Simulation summary

| compound | symmetry | case | theory | remark | result |
|---|---|---|---|---|---|
| Se7SiW4 | C2/m, No. 12 | middle pair | PET-OMat-S (machine-learned potential) | doubtful: it includes the strain energy of another functional's geometry | E(pair) − E(isolated defects) -1.216 eV |
| Y3Ni2Si2 | Immm | (100) surface, 8.0 Å film | HSE | - | calculated energy gap 0.00 eV |
| BeCd3Mg2Te6 | P3m1, No. 156 | antimony substitutional on tellurium (SbTe) (site 3 of 6), 4.17% Sb | r²SCAN | doubtful: the moment doesn't fit the electron count, so bands are partly filled on this k-mesh | calculated widest gap in the density of states around E_F 1.339 eV; calculated E_LUMO − E_HOMO 0.000 eV |
| CaGa4O7 | C2/c | Zn substituting for Ga (site 2 of 2), 1 in 8 | GGA-PBEsol | - | substitutional energy 3.34 eV |
| rock-salt GaTe | Fm-3m | Bi substituting for Ga, 1 in 27 | r²SCAN | doubtful | substitutional energy 0.53 eV |
| Fe8Pt(100) surface | I4/mmm, No. 139 | 17.1 Å film | r²SCAN | - | work function φ 3.81 eV |
| titanium orthosilicate | P-421m, No. 113 | - | HSE | - | calculated energy gap 3.40 eV |
| Al4Ge2LaNi(10-10) surface | R-3m, No. 166 | 5.9 Å film | MS0 | doubtful: it includes the strain energy of another functional's geometry | γ_surf 1.44 J m-2 |
| T′-phase lanthanum copper oxide | - | - | HSE | - | DOS within ~0.4 eV of E_F 0.092 states/eV per atom |
| AuHf2Rh2 | P4/mbm, No. 127 | - | MACE-MPA-0 (machine-learned potential) | - | elastic stiffness c44 56.00 GPa; Poisson's ratio (Hill) 0.393; longitudinal wave speed c_L in a polycrystal 3.693 km/s; isotropic aggregate V_S 1.551 km/s; Debye temperature from elastic constants 199.8 K |
| Al5NiSc3(10-10) surface | P-62m, No. 189 | 11.6 Å film | GGA-PBEsol | - | DOS within ~0.2 eV of E_F 0.692 states/eV per atom |
| ordered BeSn0.5Ge0.5As2 | I-4, No. 82 | silicon substitutional on germanium (SiGe), 1 in 4 | SCAN+rVV10 | - | calculated widest gap in the density of states around E_F 0.920 eV; calculated E_LUMO − E_HOMO 0.920 eV |
| PtS6Sn2 | C2/m, No. 12 | isolated sheet, 2 layers | r2SCAN+D3(BJ) | - | effective mass of electrons 0.70 mₑ |
| AgAu2Cu2Pd2(001) surface | C2/m, No. 12 | 5.9 Å film | GGA-PBEsol | - | γ_surf 1.61 J m-2 |
| Mg5Zn4(100) surface | I4/mmm, No. 139 | 13.1 Å film | r2SCAN+D3(BJ)-ATM | - | work function φ 3.66 eV |
| AuCoIn3 | P3m1, No. 156 | - | HSE | - | DOS within ~0.4 eV of E_F 0.274 states/eV per atom |
| γ-dinickel orthosilicate | - | niobium substitutional on nickel (NbNi), 1 in 8 | GGA-PBEsol | - | substitutional energy -2.42 eV |
| Al8Ti(100) surface | I4/mmm, No. 139 | 8.6 Å film | r²SCAN | - | γ_surf 1.05 J m-2 |
| neptunium(001) surface | Pnma, No. 62 | 5.9 Å film | HSE | - | work function φ 2.90 eV |
| ordered PbZr0.5Ti0.5O3 | Cm, No. 8 | nitrogen substitutional on oxygen (NO) (next to 2 Zr), 1 in 18 | r²SCAN | - | cell parameter a 6.029 Å; unit-cell edge length b 5.822 Å; unit-cell parameter c 7.963 Å; ⟨d⟩ from the doped site to its 2 NNs 2.222 Å; volume change per atom 1.138 % |
| manganese diantimonide(111) surface | Pa-3, No. 205 | 3.7 Å film | CHGNet 0.3.0 (machine-learned potential) | - | γ_surf 0.37 J m-2 |
| CsRb3Gd4Se8 | R-3m | - | GGA-PBEsol | - | density ρ 5.577 g/cm³; average nearest-neighbor distance 3.022 Å; cell parameter a 8.443 Å; unit-cell parameter c 23.87 Å; mean separation ⟨d⟩ between rubidium and its 6 closest neighbors 3.436 Å; mean separation ⟨d⟩ between cesium and its 6 closest neighbors 3.451 Å |
| La2O6PbSn | R3, No. 146 | - | GGA-PBEsol | - | effective mass of electrons 1.95 mₑ |
| Ge2Mo2Ru3Si3 | P2/m, No. 10 | - | HSE | - | DOS within ~0.4 eV of E_F 0.492 states/eV per atom |